DFT results

Crystal & Symmetry & System & Theory & Remark & θ$_{D}$ from the mean sound velocity [K] \\
\hline
BiNbO$_{4}$ (bismuth orthoniobate) & I4$_{1}$/amd & - & DFT-r2SCAN & - & 313.2 \\
Rh$_{3}$ReAs$_{4}$ & Pm & - & DFT-PBEsol & - & 329.4 \\
Co$_{3}$P$_{2}$O$_{8}$ & P$\bar{1}$ & - & DFT-r2SCAN & - & 445.8 \\
PdCu & Pmmn & - & DFT-r2SCAN & - & 307.7 \\
SrCaPt$_{2}$O$_{6}$ & C2/m & - & DFT-r2SCAN & - & 437.3 \\
FeRu$_{2}$Ga & Fm$\bar{3}$m & at a pressure of 6 GPa & DFT-r2SCAN & - & 489.0 \\
ZrCuAl & Imma & - & DFT-r2SCAN & - & 472.0 \\
Nb$_{2}$FeZn & P4/mmm & - & DFT-PBEsol & - & 385.2 \\
VMnIrNi & Pmmm & - & DFT-PBEsol & doubtful & 497.9 \\
BaSCl & C2/m & - & DFT (LDA) & - & 190.5 \\
Ti5Ga & Cmmm & on the lattice of Ti5Sn & DFT-PBEsol & - & 347.2 \\
ZrIr & P4/mmm & - & DFT-PBEsol & - & 249.1 \\
Pd$_{2}$Ga & C2/m & - & DFT-r2SCAN & - & 274.8 \\
CsCl-type TiRu & - & - & DFT-r2SCAN & doubtful & 507.6 \\
In6PAs2Sb3 & P1 & - & PET-MAD-S 1.6 (machine-learned potential) & - & 215.6 \\
HfIrSn & F$\bar{4}$3m & - & PET-OMat-S (machine-learned potential) & - & 150.2 \\
CaBeAsH & P3m1 & in the CaBePH lattice & DFT-r2SCAN & - & 575.0 \\
TiCoGa2 & Cmcm & on the lattice of ZrCoGa2 & DFT-PBEsol & - & 359.0 \\
WOs$_{2}$Ni & P4/mmm & - & DFT-r2SCAN & - & 431.0 \\
Sc$_{2}$Pt$_{2}$Al & Immm & in the Sc$_{2}$Co$_{2}$Al lattice & DFT-r2SCAN & - & 313.0 \\
AgGa$_{2}$S$_{3}$Br & Cm & - & DFT-r2SCAN & - & 231.8 \\
Sr$_{2}$Mg$_{2}$ZnCu$_{3}$Si$_{4}$ & Cm & - & DFT-PBEsol & - & 414.6 \\
Mn5Pt4Au & P4/mmm & - & DFT-PBEsol & not the ground state & 291.6 \\
Pt$_{6}$Cu$_{2}$Zn & Fmmm & - & DFT-r2SCAN & - & 279.4 \\